adsorbate-free TiN(100), ordered monolayer of the amine C12H27N (R-NH2 → RNH2*, R = dodecyl), 3.74 molecules per nm², 1 per cell
functional: optB88-vdW on rev-vdW-DF2 geometries
remark: this kind of calculation missed its lab check; such changes were mostly too negative; noisy by about 0.05 eV
work function shift ΔΦ on coating: -1.56 eV

surface reaction COH* → CO* + H* on the Si-terminated IrSi(011) surface (axes b < a < c)
functional: optB88-vdW//rev-vdW-DF2
remark: the same calculation in rev-vdW-DF2 missed its lab check
activation energy from the adsorbed reactant: 0.72 eV

the aqueous cleavage of the Si-O bond of Si(OSiH3)3-OH (a cluster model of SiO2) by HO2⁻ (keeping its O-O bond), 3 further explicit waters, etchant at 1 mol/L, associative path
functional: r2SCAN-D4/SMD//B3LYP-D4
remark: this method missed its lab check; the change with temperature is unreliable
log10 of the pseudo-first-order Eyring rate constant per bond in s⁻¹ at 80 °C and 1 mol/L etchant: 1.9

substitutional N on the O site in amorphous In-Zn-O (In:Zn = 1:3), at an O site originally bonded to Zn at 1.95 Å, Zn at 1.98 Å, Zn at 2.01 Å, In at 2.22 Å, Fermi level at the conduction band minimum, against ½N2 and ½O2
functional: DD-PBE0
remark: a learned potential made the glass; not checked against measurements, and a related check on crystals missed; one site in one model
defect formation energy, q = +1: 6.06 eV
defect formation energy, q = -1: 3.36 eV